Calculated properties

bare Pt(111), ordered monolayer of the thiol C11H24OS (R-SH → RS* + ½ H2, R = 11-hydroxyundecyl), 4.28 molecules per nm², 2 per cell; rev-vdW-DF2 (remark: not checked against measurements); reaction energy per molecule (from the uncoated surface and the gas, negative if favourable) -2.52 eV; reaction energy per area (from the uncoated surface and the gas, negative if favourable) -10.8 eV/nm²; work function of the uncoated surface 5.99 eV
hydroxylated monoclinic HfO2(001), with 7.6 bridging OH per nm², surface Hf atom (bonded to 6 O, and to O of the adsorbate; 1.1 Å below the adsorbate-free surface's top heavy atom) beside the adsorbed product of the step O-HfCl3* + H2O → O-HfCl2(OH)* + HCl (earlier: HfCl4 binds at O-H and loses Cl as HCl), coverage 0.95 per nm²; r2SCAN on r2SCAN+rVV10 geometries (remark: the product may have lower forms); Bader charge of Hf (ground state) 2.68 e; Bader charge of Hf (with the core hole, counting its charge) 2.83 e
a-In–Ga–Zn–O with cation ratio In:Ga:Zn = 10:1:1, In atom (bonded to 5 O; 2.45 Å from the defect) at an O vacancy (charge +2; the missing O was bonded to 4 In; nearest metals In at 2.1 Å, In at 2.2 Å, In at 2.5 Å, In at 2.7 Å and In at 3.0 Å); LAK on r2SCAN geometries (remark: such values missed their lab check, which had only other elements; a learned potential made the glass; includes a lasting rearrangement of the glass); quadrupole coupling C_Q of ¹¹⁵In 260 MHz
2H-phase MoS2 (P63/mmc) with 4.17% Sn-for-Mo substitution (dopant concentration 7.7×10²⁰ cm⁻³), bulk layered crystal, periodic neutral dopants, undoped r2SCAN+rVV10 lattice, site symmetry mm2, no SOC; LAK on r2SCAN+rVV10 geometries (remark: not checked against measurements; another form is close in energy, and other methods may prefer it); magnetic moment per dopant 1.99 μB; magnetic moment on Sn 0.03 μB; magnetic moment on Sn's neighbors 0.04 μB